Computed values

## CaCuPt2O6 (C2/m)
r2SCAN+U results
largest atomic magnetic moment: 0.68 μ_B
μ_0M_s: 0.00 T
energetic preference for ferromagnetism over the lowest-lying alternative ordering: -3 meV per magnetic atom